DFT results

formula  theory  remark  rate per path of descending the step by exchange (25 °C) [s⁻¹]  rate per path of descending the step by exchange (100 °C) [s⁻¹]  rate per path of descending the step by exchange (250 °C) [s⁻¹]  rate per path of descending the step by exchange (400 °C) [s⁻¹]
Cu adatom at a close-packed step on Cu(100) with Al at alternate step-edge sites  transition-state theory on PBEsol with r²SCAN+rVV10's prefactor  the same calculation in r2SCAN+rVV10 missed its lab check on barriers; the added element's arrangement is assumed; the prefactor is assumed, and may be tenfold off  620  57000  9.8e+06  1.7e+08